First-principles data

Q: What does transition-state theory on rev-vdW-DF2//r²SCAN+rVV10 give for the reaction [C8H17O3P]H* + HfCp(NMe2)3 → [C8H17O3P]Hf(C5H5)(NMe2)2* + HNMe2 (HfCp(NMe2)3 = (cyclopentadienyl)tris(dimethylamido)hafnium) at a full inhibitor layer of octylphosphonic acid (bound by OctPO3H2 + OH* → PC8H17O3* + H* + H2O; 5.0 per nm²) on amorphous HfO2 with 6.7 OH per nm² (1.19 nm² cell, gas at 10 Pa) (remark: not checked against measurements; from a constrained structure, not a true saddle; one patch of a glass that a learned potential made; the final products' energy is unknown; the reference layer relaxed to a lower form; with estimated vibrations)?
A: The log10 of the net rate per site in s⁻¹ at 150 °C, for this reaction in the absence of competing ones is -97.9, the log10 of the net rate per site in s⁻¹ at 250 °C, for this reaction in the absence of competing ones is -80.5 and the log10 of the net rate per site in s⁻¹ at 350 °C, for this reaction in the absence of competing ones is -68.8.

Q: What does transition-state theory on optB88-vdW//r²SCAN+rVV10 give for the reaction WCl5 → WCl4* + Cl* at a full inhibitor layer of aniline (bound by aniline → C6H6N* + ½ H2; 2.7 per nm²) on bare W(110) (1.48 nm² cell, gas at 10 Pa) (remark: not checked against measurements; may include the layer's own decomposition; other bonds change too; the adsorbed precursor is ionized, so this holds only at about one per cell; the product can fall back, so it assumes a further step that takes 1 s; with estimated vibrations)?
A: The log10 of the net rate per site in s⁻¹ at 250 °C, for this reaction in the absence of competing ones is 4.1.

Q: What does transition-state theory on HSE06-D3(BJ)//r²SCAN+rVV10 give for the reaction O-[C3H9Si]* + Ta(NtBu)(NMe2)3 → O-Ta(NtBu)(NMe2)2* + [C3H9Si]NMe2 (Ta(NtBu)(NMe2)3 = (tert-butylimido)tris(dimethylamido)tantalum) at a full inhibitor layer of (dimethylamino)trimethylsilane (bound by SiMe3(NMe2) + H* → SiC3H9* + C2H7N; 2.8 per nm²) on a-SiO₂ (4.1 OH/nm²) (10 Pa gas pressure, 1.45 nm² cell) (remark: not checked against measurements; from a constrained structure, not a true saddle; one patch of a glass that a learned potential made; the slab has a lower form; with estimated vibrations)?
A: The log10 of the net rate per site in s⁻¹ at 150 °C, for this reaction in the absence of competing ones is -29.8, the log10 of the net rate per site in s⁻¹ at 250 °C, for this reaction in the absence of competing ones is -24.9 and the log10 of the net rate per site in s⁻¹ at 350 °C, for this reaction in the absence of competing ones is -21.6.

Q: What does transition-state theory on optB88-vdW//r²SCAN+rVV10 give for the reaction F* + MoO2Cl2 → MoO2FCl2* (bound by one of its O in the place of that F) on TiN(111), with a full layer of F in the places of the next N (0.93 nm² cell, gas at 10 Pa) (remark: r2SCAN+rVV10 missed its lab check on sticking probabilities; a higher saddle may lie on the way; includes a rearrangement of the surface; other bonds change too; the product can fall back, so it assumes a further step that takes 1 s; the saddle may be that of another motion)?
A: The log10 of the net rate per site in s⁻¹ at 150 °C, for this reaction in the absence of competing ones is 0.1, the log10 of the net rate per site in s⁻¹ at 250 °C, for this reaction in the absence of competing ones is -2.4, the log10 of the net rate per site in s⁻¹ at 350 °C, for this reaction in the absence of competing ones is -4.1 and the log10 of the net rate per site in s⁻¹ at 450 °C, for this reaction in the absence of competing ones is -5.3.